First-principles data

ScInN2 (R-3m, #166), biaxially strained by +2% in the (0001) plane
functional: r²SCANh
computed band gap: 2.86 eV

MgGeO2 (P4mm), at 6 GPa
functional: HSE06@PBE
remark: doubtful: the step to a band edge, which was taken from another method's bands, may not hold here
computed band gap: 2.01 eV

wurtzite CdS, lattice parameters set to HgS values
functional: LDA
computed band gap: 0.81 eV
experiment: unstrained CdS (wurtzite, P63mc): band gap 2.5 eV (bulk)

KCa4AsO3 (P-6m2, #187)
functional: GGA-PBE
computed band gap: 1.27 eV

Ge2Sb2Te5 (Cm)
functional: HSE03
computed band gap: 0.00 eV
experiment: Ge2Sb2Te5 (amorphous): optical gap 0.7 eV (Tauc gap, r = 2, approximate, Tauc plot)

In3Ga4AlAs8 (Pm), +2% biaxial strain in the (001) plane
functional: PBE+D3(BJ)
computed band gap: 0.00 eV

BaZrGe2O7 (Imma, #74)
functional: GGA-PBE
computed band gap: 2.21 eV

Ge3Si3N8 (R3), -1.2% biaxial strain in the (10-10) plane
functional: HSE06@PBE
computed band gap: 4.46 eV

C (Ia-3, #206)
functional: PBE0@PBE
computed band gap: 4.31 eV
experiment: C (diamond, Fd-3m): band gap 5.47 eV (300 K)

TiCl4 (P2/c), on the lattice of HfCl4
functional: GW (G₀W₀@PBE)
computed band gap: 4.85 eV

LuAg2GaO4 (P-1, #2), ordered C2/m structure
functional: PBEsol0
computed band gap: 3.07 eV

Pd3Ir (C2/c, #15)
functional: GGA-PBEsol
computed band gap: 0.00 eV